compound  system  functional  Bader charge of one O atom 4.2 Å from the defect center [e]  Bader charge of one Hf atom 4.4 Å from the defect center [e]  Bader charge of one Hf atom 4.8 Å from the defect center [e]  Bader charge of one O atom 5.7 Å from the defect center [e]  Bader charge of one O atom 6.2 Å from the defect center [e]
m-HfO₂  nearest-neighbor C(O)–Lu(Hf) pair, q = +3, 3-fold coordinated O site, host O–Hf bond lengths 2.04–2.14 Å  r²SCAN  -1.32  2.60  2.63  -1.35  -1.34